diamond-cubic germanium in Fd3̄m / DFT (PBEsol) / polycrystalline Poisson's ratio ν (Hill average) 0.213 / longitudinal acoustic velocity (polycrystalline average) 4.989 km s⁻¹ / aggregate shear-wave velocity VS 3.011 km s⁻¹ / Debye characteristic temperature from elastic data 349.5 K; vs experimental value: Poisson's ratio 0.28, longitudinal speed of sound 5.32 km/s, transverse speed of sound 3.207 km/s (cubic, 0 K), Debye temperature 374 K (diamond, 300 K)